DFT results

| Crystal | Space group | Case | Method | Remark | Result |
|---|---|---|---|---|---|
| In-Ga-Zn oxide (amorphous, 1:4:1 metal atomic ratio) | - | O atom (bonded to 1 In and 2 Ga; 2.99 Å from the defect) at interstitial H (charge -1; as a hydroxyl; nearest metals Ga at 2.5 Å, Zn at 2.7 Å, In at 2.7 Å, Ga at 3.0 Å and In at 3.0 Å) | DFT (r2SCAN) | not checked against measurements; a learned potential made the glass; it may ionize in a larger cell; metals trap two of the electrons, and in HSE06 such forms are almost never as stable as charge +1; includes a lasting rearrangement of the glass; without the cell's charged background, about 0.2 eV higher per unit of positive charge; with the core hole its sign may differ | initial-state O 1s binding-energy shift (relative to its element's mean in the defect-free film) -0.09 eV; initial-state O 1s binding-energy shift (relative to the same atom without the defect) -0.29 eV |
| unsupported w-AlN(0001) film (P6_3mc, 6 cation layers) | - | 2×2 cell, with 1 × (Cl⁻ added on the positive face and H⁺ added on the negative face) per 33 Å² cell, faces named by its polarization as cut | r²SCAN+rVV10 | not checked against measurements; the film left that phase as it relaxed, and what it became depends on the search | mean cation Bader charge in cation layer 1 (counted from the polarization's positive face) 2.40 e; mean cation Bader charge in cation layer 2 (counted from the polarization's positive face) 2.42 e; mean cation Bader charge in cation layer 3 (counted from the polarization's positive face) 2.42 e; mean cation Bader charge in cation layer 4 (counted from the polarization's positive face) 2.42 e; mean cation Bader charge in cation layer 5 (counted from the polarization's positive face) 2.42 e; mean cation Bader charge in cation layer 6 (counted from the polarization's positive face) 2.40 e |
| In-Ga-Zn oxide (amorphous, 1:2:1 metal atomic ratio) | - | O atom (bonded to 3 In and 1 Zn; 2.81 Å from the defect) at an O vacancy holding two H (charge 0; as two H on metals; the missing O was bonded to 2 Ga and 1 Zn; nearest metals Zn at 1.7 Å, Ga at 1.9 Å, Ga at 2.1 Å, Ga at 3.1 Å and Zn at 3.3 Å) | DFT (r2SCAN) | not checked against measurements; a learned potential made the glass; with the core hole its sign may differ | initial-state O 1s binding-energy shift (relative to its element's mean in the defect-free film) 0.08 eV; initial-state O 1s binding-energy shift (relative to the same atom without the defect) -0.20 eV |
| reaction Ru(EtCp)(dmpd)* → Ru(cyclo[C(CH2CH3)CCHCHCH])(dmpd)* + H* on Ru(10-15) | - | dmpd: 2,4-dimethylpentadienyl | rev-vdW-DF2 | this method missed its lab check; the barrier may be far too high, as the path may not begin at the reactant's lowest pose; no saddle, as the path falls straight to the products | energy of the proposed path's top above the adsorbed reactant 0.38 eV; energy of the proposed path's top relative to the gas-phase reactant -3.74 eV |
| ordinary-density a-SiO2 from a bond-switching model, with one extra Rh atom | - | q = +2, midgap Fermi level, mean over the most stable site in each supercell | DD-PBE0 on r²SCAN geometries | not checked against measurements; the glass is a bond-switching model | solution energy (against a free Rh atom) 0.05 eV |
| NiSi(010) (clean surface, Pnma indexing, b = shortest axis) | - | C atom (in C3H10NSi; bonded to 3 H and Si; one of 3 alike) of reacted SiMe3(NHSiMe3) (split into C3H9Si (on Si) and C3H10NSi (on Si)), surface coverage 0.44 nm⁻² | r²SCAN on r²SCAN+rVV10 geometries | the thin slab distorts; the surface is metastable, as it has a lower form; other products may be lower | Bader charge of C (ground state) -0.71 e; range of the initial-state C 1s shifts over the like atoms (highest less lowest) 0.17 eV |
| wurtzite GaN | P63mc | Mn on Ga's site next to a vacancy of N, net spin 4 μB at charge +1 and 5 μB at charge 0, in a metastable form at charge +1 | HSE06 + one-dimensional multiphonon theory | other routes probably dominate; such values missed their lab check badly, and real capture can be far faster | direct multiphonon capture cross-section at 300 K (electron capture at charge +1) 3.3e-22 cm²; direct multiphonon capture cross-section at 150 K (electron capture at charge +1) 2.5e-23 cm²; direct multiphonon capture cross-section at 450 K (electron capture at charge +1) 4.4e-21 cm²; direct multiphonon capture coefficient at 300 K (electron capture at charge +1) 8.7e-15 cm³/s; activation energy of the capture cross-section near 300 K (electron capture at charge +1) 0.15 eV |
| cleavage of CH3 from Si(CH3)3(OC(CF3)(CHC(CF3)(O))) to form Si(CH3)2(OC(CF3)(CHC(CF3)(O))) on Cu(111) (reactant and both products adsorbed) | - | - | rev-vdW-DF2 | this method missed its lab check | activation barrier from the adsorbed reactant 1.75 eV; energy of the transition state relative to the gas-phase reactant 0.95 eV |